First-principles data

| Compound | System | Functional | Remark | Result |
|---|---|---|---|---|
| amorphous InGaZnO₄ (a-InGaZnO₄) | Ga atom (bonded to 4 O; 3.63 Å from the defect) at an O vacancy (charge +2; the missing O was bonded to 1 In, 1 Ga and 2 Zn; nearest metals Zn at 1.9 Å, Ga at 2.4 Å, Zn at 2.5 Å, In at 2.6 Å and Ga at 3.4 Å) | HSE06 on r2SCAN geometries | such values missed their lab check; a learned potential made the glass; includes a lasting rearrangement of the glass | ⁷¹Ga C_Q 17.8 MHz |
| the gas-phase dissociation InMe(NH2)2⁻ → InMe(NH2)⁻ + NH2 | - | ωB97M-V//ωB97X-D3(BJ) | not checked against measurements; a structure keeps a stray imaginary mode | E_diss at 0 K 1.96 eV |
| a-InGaZnO (In:Ga:Zn = 2:1:3) | O atom (bonded to 3 In and 2 Zn; 2.63 Å from the defect) at interstitial H (charge -1; as H on metal; nearest metals Zn at 1.6 Å, Zn at 1.7 Å, In at 2.9 Å, In at 3.1 Å and Zn at 3.3 Å) | DFT-r2SCAN | such values missed their lab check; a learned potential made the glass; usually not the lowest form at this charge | oxygen-17 quadrupolar coupling C_Q -0.92 MHz; EFG asymmetry parameter η 0.75 |
| gas-phase reaction SiHCl3 + NH3 → SiHCl2(NH2) + HCl | - | ωB97M-V//PBE0-D3(BJ) | - | reaction enthalpy at 298 K 21.8 kJ/mol; ΔG_rxn at 298 K and 1 bar 18 kJ/mol; ΔG_rxn at 500 K and 1 bar 14 kJ/mol; ΔG_rxn at 700 K and 1 bar 10 kJ/mol |